PBEsol predicts that BiMoN₃ in Ama2 has a mean atomic volume of 15.3 Å3/atom.
r2SCAN gives Ni₅Au₂Sb in I4/mmm a mean atomic volume of 13.3 Å3/atom.
r²SCAN+rVV10 predicts that TaCo2Al5 in I4/mmm (at 1.5 GPa) has a mean atomic volume of 13.3 Å3/atom.
PBEsol predicts that MnFe₆Ni in Pmm2 has a mean atomic volume of 10.9 Å3/atom.
PET-MAD-S 1.6 (machine-learned potential) predicts that Pb₂Zr₃O₈ in C2/m ((010)-plane biaxial strain: +1%) has a mean atomic volume of 16.4 Å3/atom.
PET-OMat-S (machine-learned potential) gives ZnTaNbSb₃ in I2₁2₁2₁ a mean atomic volume of 20.5 Å3/atom.
HSE06 predicts that LiAgSr₂Te₂F₂ in P-4m2 has a mean atomic volume of 22.6 Å3/atom.
PET-OMat-S (machine-learned potential) gives Fe₃PdNi₁₂ in P4/mmm a mean atomic volume of 11.3 Å3/atom.
PBEsol predicts that Mg₈Al in I4/mmm has a mean atomic volume of 21.7 Å3/atom.
r2SCAN gives VPd₄Au₃ in Fmmm a mean atomic volume of 15.8 Å3/atom.
r2SCAN gives FeMg₆Ge₂ in P-62m ((11-20)-plane biaxial strain: -3%) a mean atomic volume of 17.9 Å3/atom.
PET-OMAD-S (machine-learned potential) gives SnSiP₂ in I-42d a mean atomic volume of 21.1 Å3/atom.
r2SCAN predicts that Zn3N2 in R-3c (remark: doubtful) has a mean atomic volume of 11.3 Å3/atom.
PBEsol gives TaTiNbMo3 in P21/m a mean atomic volume of 16.1 Å3/atom.
r²SCAN+D3(BJ) gives V₃Te₂Se₄ in Cm (+1% uniaxial strain parallel to [010]) a mean atomic volume of 21.3 Å3/atom.
PBEsol gives Nb₂SC MAX phase a mean atomic volume of 13.4 Å3/atom.